First-principles data

Q: What does HSE06 give for the ordered Hg₀.₂Zn₀.₈Te(100) surface [Imm2] (8.7 Å film)?
A: The γ_surf is 0.23 J m⁻².

Q: What does r2SCAN give for the wurtzite-derived Mg₂SbN₃(110) surface (5.1 Å film)?
A: The γ_surf is 1.78 J m⁻².

Task: estimate the rSCAN result for the InAlO₃(100) surface [Pnma] (10.5 Å film) (remark: doubtful: it includes the strain energy of another functional's geometry).
Answer: γ_surf 1.63 J m⁻²

Q: What does PBEsol give for the wolframite-type MgWO₄(001) surface (4.9 Å film)?
A: The γ_surf is 0.98 J m⁻².

Task: estimate the HSE06 result for the Tc₂P₃(100) surface [C2/m] (10.2 Å film) (remark: doubtful: it includes the strain energy of another functional's geometry).
Answer: γ_surf 1.48 J m⁻²

Task: estimate the r2SCAN result for the TiRu₂Ge(110) surface [Fm3̄m] (10.6 Å film).
Answer: γ_surf 2.43 J m⁻²

Task: estimate the r2SCAN+SOC result for the (100) surface of TaCu [P4/nmm] (11.1 Å film) (remark: doubtful: it includes the strain energy of another functional's geometry).
Answer: γ_surf 2.52 J m⁻²

Task: estimate the r2SCAN result for the NbNiSi(001) surface [Pnma] (14.0 Å film).
Answer: γ_surf 2.88 J m⁻²

Q: What does PBEsol give for the ordered In₀.₆Ga₀.₄P₀.₈Sb₀.₂(010) surface [Cm] (8.2 Å film)?
A: The γ_surf is 0.65 J m⁻².

Q: What does WC give for the Heusler TiNi₂Al(110) surface (4.1 Å film) (remark: doubtful: it includes the strain energy of another functional's geometry)?
A: The γ_surf is 2.04 J m⁻².

Task: estimate the PET-OMAD-S (machine-learned potential) result for the Cu₃Si(111) surface [Pm3̄m] (10.4 Å film).
Answer: γ_surf 1.17 J m⁻²

Q: What does HISS give for the Ta₈Co(110) surface [I4/mmm] (6.8 Å film) (remark: doubtful: it includes the strain energy of another functional's geometry)?
A: The γ_surf is 3.03 J m⁻².

Task: estimate the HSE06 result for the RbGaPH(112̄0) surface [P3m1] (3.9 Å film).
Answer: γ_surf 0.35 J m⁻²

Q: What does SOGGA give for the Co₄Ni₅(100) surface [I4/mmm] (3.7 Å film) (remark: doubtful: it includes the strain energy of another functional's geometry)?
A: The γ_surf is 2.91 J m⁻².

Q: What does r2SCAN+SOC give for the Hf₂InC(112̄0) surface [R3m] (9.8 Å film) (remark: doubtful: it includes the strain energy of another functional's geometry)?
A: The γ_surf is 2.28 J m⁻².

Task: estimate the r2SCAN result for the NbRuRhAl(110) surface [P4mm] (8.5 Å film).
Answer: γ_surf 2.19 J m⁻²

Task: estimate the SevenNet-0+D3(BJ) (machine-learned potential) result for the ordered Hg₀.₆Zn₀.₄Te(112̄0) surface [R3m] (4.5 Å film).
Answer: γ_surf 0.25 J m⁻²

Q: What does PBEsol give for the (001) surface of RhSn4 [I41/acd] (17.4 Å film)?
A: The γ_surf is 0.60 J m⁻².

Q: What does PBEsol give for the (010) surface of CaAg2GeF8 [Cmmm] (7.6 Å film)?
A: The γ_surf is 0.07 J m⁻².

Q: What does WC give for the (010) surface of SrRhBi [P21/m] (9.0 Å film) (remark: doubtful: it includes the strain energy of another functional's geometry)?
A: The γ_surf is 0.95 J m⁻².

Task: estimate the HSE06 result for the YNbN₂O(010) surface [Pmc2₁] (12.3 Å film).
Answer: γ_surf 0.84 J m⁻²

Task: estimate the HSEsol+SOC result for the RuPt₂Ni₂Al₅(110) surface [P4mm] (6.4 Å film) (remark: doubtful: it includes the strain energy of another functional's geometry).
Answer: γ_surf 1.81 J m⁻²

Task: estimate the LDA result for the HfTeH₂(112̄0) surface [R3m] (7.1 Å film) (remark: doubtful: it includes the strain energy of another functional's geometry).
Answer: γ_surf 0.93 J m⁻²

Task: estimate the SevenNet-l3i5 (machine-learned potential) result for the (110) surface of Ti2MoNi [P4/mmm] (4.4 Å film).
Answer: γ_surf 1.62 J m⁻²